Calculated properties

Task: estimate the M06-SX result for Pd10Au2SeS [I4/mmm].
Answer: calculated band gap 0.00 eV

Q: What does DFT-r2SCAN give for a 2D sheet of ordered PbS0.5Se0.5 (+0.8% biaxial strain in its plane)?
A: The calculated band gap is 1.85 eV.